{"formula": "C8H6ClN3O", "sg": "P-1", "xc": "r2SCAN+rVV10", "E(VB) − E(VB−1) [eV]": 0.16}
{"formula": "Hf2Pd9Zn", "sg": "P4/mmm", "xc": "r2SCAN", "Fermi-level density of states g(EF) in the presence of SOC [per eV per atom]": 0.49}
{"formula": "Sc3Pt4In", "sg": "R-3m", "xc": "r2SCAN", "unscreened free-carrier plasma energy ħω_p [eV]": 5.27, "smallest principal value of unscreened ħω_p [eV]": 5.10, "first (lowest) plasmon energy [eV]": 12.26, "−Re(ε)/Im(ε) at a wavelength of 633 nm": 0.84, "solar absorptivity of the opaque material [%]": 35, "daylight transmittance of a 10 nm film [%]": 51}
{"formula": "C22H42Si2", "sg": "P-1", "xc": "r2SCAN+rVV10", "minimum C–H interatomic distance [angstrom]": 1.09, "shortest C–C bond length [angstrom]": 1.22, "minimum Si–C interatomic distance [angstrom]": 1.84}